- ytterbium bismuth antimonide YbBiSb [#38], substitutional Pb on the Sb site (next to 4 Bi, 2 Sb and 6 Yb), 1 in 12: r2SCAN density of states within about 0.4 eV of the Fermi energy 1.216 states/eV per atom
- intermetallic BaMg14Ga [#38], substitutional Cd on the Mg site (site 1 of 7), 1 in 28: LDA density of states within about 0.4 eV of the Fermi energy 0.469 states/eV per atom
- GaAlPN [#25], neutral Ga on the Al site, 32-atom cell: r2SCAN (remark: doubtful) density of states within about 0.4 eV of the Fermi energy 0.032 states/eV per atom
- GeSi4C4Sn [#156], neutral C vacancy (site 1 of 4), 30-atom cell: PBEsol density of states within about 0.4 eV of the Fermi energy 0.125 states/eV per atom
- manganese iridium germanide MnIrGe2 [#191]: LDA density of states within about 0.4 eV of the Fermi energy 0.543 states/eV per atom, spin polarization around the Fermi energy -8.36 %, maximum atom-resolved spin moment 1.746 Bohr magnetons
- Ti2S2TeSe [Pm]: r2SCAN density of states within about 0.4 eV of the Fermi energy 0.314 states/eV per atom
- tantalum tungsten carbide Ta2WC3 [#11]: PBEsol density of states within about 0.4 eV of the Fermi energy 0.383 states/eV per atom
- NbWAl10 [P312], Ge substituting for Al (site 2 of 5), 1 in 30: PBE (remark: doubtful: the average over energy may be far from the value at the Fermi level itself, and can even change the other way) density of states within about 0.4 eV of the Fermi energy 0.255 states/eV per atom
- Co2IrAl3 [P-3m1]: PBE (remark: doubtful) density of states within about 0.4 eV of the Fermi energy 0.394 states/eV per atom
- TaSiC2 [P3m1], neutral Si vacancy (site 4 of 4), 48-atom cell: PBEsol density of states within about 0.4 eV of the Fermi energy 0.326 states/eV per atom
- vanadium tungsten carbide V3WC4 [#221], substitutional B on the C site (next to 6 V), 25% B: r2SCAN density of states within about 0.4 eV of the Fermi energy 0.493 states/eV per atom
- KNaMn2Fe2As4 [#35]: r2SCAN density of states within about 0.4 eV of the Fermi energy 0.530 states/eV per atom, spin polarization around the Fermi energy 1.64 %, maximum atom-resolved spin moment 2.648 Bohr magnetons